crystal	case	method	remark	result
amorphous HfO2 surface bearing 6.7 OH groups per nm²	reaction [C11H19O2]* + HfCp(NMe2)3 → NMe2* + [C11H19O2]Hf(C5H5)(NMe2)2* (HfCp(NMe2)3 = (cyclopentadienyl)tris(dimethylamido)hafnium) at a full inhibitor layer of 2,2,6,6-tetramethyl-3,5-heptanedione (enol) (bound by Hthd + OH* → C11H19O2* + H2O; 1.7 per nm²), 1.19 nm² cell, gas at 10 Pa	transition-state theory on HSE06-D3(BJ)//r²SCAN+rVV10	not checked against measurements; from a constrained structure, not a true saddle; one patch of a glass that a learned potential made; with estimated vibrations	log10 of the surface reaction rate constant relative to the adsorbed state, k in s⁻¹, T = 250 °C -37.3
rearranged form of α-cristobalite SiO2(101) with NH2, after replacing 2.5 NH2 per nm² by Cl	reaction NH2(surface) + 1/2 Cl2(g) → Cl(surface) + 1/2 N2(g) + H2(g), 1.63 nm² cell	RPBE//r²SCAN+rVV10	not checked against measurements; the surface is metastable, as it has a lower form	mean reaction energy between zero coverage and this coverage -0.46 eV
adsorbate-free Ru (0001) facet	C atom (in C10H9Ru; bonded to H, 2 C and Ru; one of 7 alike) of the adsorbed product of the step RuCp2 → C10H9Ru* + H* (RuCp2 dissociates at a C-H bond of a ring), coverage 0.99 per nm²	r²SCAN ΔSCF on r²SCAN+rVV10 geometries	not checked against measurements; the product may have lower forms; the hole is probably overscreened in this small cell; a charge-transfer final state, so the main line may lie higher	C 1s core-electron binding energy shift (ΔCEBE) from C attached to H, 2 C and Ru in an isolated RuCp2 molecule after adding the work function of the surface without adsorbate -0.16 eV; final-state (screening) part of the C 1s shift (relative to C bonded to H, 2 C and Ru in gaseous RuCp2, after adding the adsorbate-free surface's work function) -1.63 eV
low-density amorphous InGaZnO4 (5.24 g/cm³)	Zn atom (with a share of the trapped electrons; neighbours O at 1.90, 1.93, 1.97 and 2.24 Å; nearest metal Ga at 3.19 Å; 2.46 Å from the defect) at an O vacancy (charge 0; the missing O was bonded to 2 In and 2 Zn; nearest metals In at 1.8 Å, In at 2.2 Å, Zn at 2.5 Å and Zn at 2.6 Å)	r2SCAN	such values missed their lab check; a learned potential made the glass	C_Q(⁶⁷Zn) 31.3 MHz; electric-field-gradient (EFG) asymmetry η 0.39
bare Ru(0001) versus amorphous HfO2 with 6.7 OH per nm²	initial uptake of (cyclopentadienyl)tris(dimethylamido)hafnium after the inhibitor 3-hexyne (100 Pa; a layer with a one-molecule gap in each cell wherever it stays), precursor at 10 Pa	transition-state theory on optB88-vdW//r²SCAN+rVV10 (no better than guessing on published processes)	r2SCAN+rVV10 missed its lab check on sticking probabilities; first steps on ideal surfaces, not a film's selectivity; one patch of a glass that a learned potential made; this approach missed its lab check on selectivity; uptake on Ru(0001) is rough	log10 of the relative uptake rate on Ru(0001) versus HfO2 at 150 °C -13.0; log10 of the relative uptake rate on Ru(0001) versus HfO2 at 250 °C -12.6; log10 of the relative uptake rate on Ru(0001) versus HfO2 at 350 °C -12.3
β-Si3N4(0001) with surface densities of 6.0 nm⁻² for NH2 and 6.0 nm⁻² for NH	band of the scissor of NH2 bonded to Si (2 modes per cell) at the reacting site after the step N-H* + HfCp(NMe2)3 → N-Hf(C5H5)(NMe2)2* + HNMe2, 1.5 nm² cell	r²SCAN+rVV10	such values missed their lab check in r2SCAN+rVV10; the product may have lower forms	intensity-weighted centroid of the harmonic frequencies 1541 cm^-1; harmonic frequency with H replaced by D 1144 cm^-1
free-standing θ-Al2O3(001) slab (C2/m) with 6 cation layers	indexed on a 11.8 × 2.9 × 5.6 Å cell, 2×1 cell, with 1 H2O taken up on each face per 34 Å² cell	one-shot HSE06 on r²SCAN+rVV10 orbitals and geometries	not checked against measurements	excess energy over the bulk corundum-type α phase (space group R-3c) and isolated H2O at 0 K 186.0 meV per cation; energy of the crystal that it was cut from relative to the bulk α (corundum, R-3c) phase 45.1 meV per cation
H-covered Ge(110) surface, apart from the reacting sites	reaction Ge2H6(g) → Ge2H5* + H* (dissociative adsorption) at two bonded surface atoms (bare Ge and bare Ge), 1.36 nm² cell	r²SCAN+rVV10	-	interatomic distance of the newly created Ge-Ge bond in the reaction product 2.44 angstrom; length of the newly formed H-Ge bond in the product 1.54 angstrom
hydrogen-covered silicon (110) surface	reaction PH3(g) + H* → PH2* + H2(g) (exchange with a surface group; the two bonds swap partners) at a surface Si atom, 1.25 nm² cell	r²SCAN+rVV10	-	R(P-Si) in the transition-state geometry, new bond 2.49 angstrom; d(H–H) at the TS (bond formed) 1.07 angstrom; d(P–H) at the TS (bond cleaved) 1.61 angstrom; d(Si–H) at the TS (bond cleaved) 1.78 angstrom; lower bound on the imaginary mode frequency at the first-order saddle point 1316 cm^-1